First-principles data

Al2Sn (I4/mmm), at the lattice parameters of Al2Pb / PBE / Fermi-surface average of v_F: 11.71 10⁵ m/s
Rb2SnCl6 (Fm-3m), at 1 gigapascals / PBEsol / a-axis lattice constant: 9.894 angstrom / ρ_calc: 3.445 g/cm³ / avg. NN distance r_NN: 2.673 angstrom / average of the 12 shortest interatomic distances from the Rb site: 3.498 angstrom [measured: Rb2SnCl6 (K2PtCl6 type (J11), Fm-3m) at ambient pressure: a = 10.12 Å]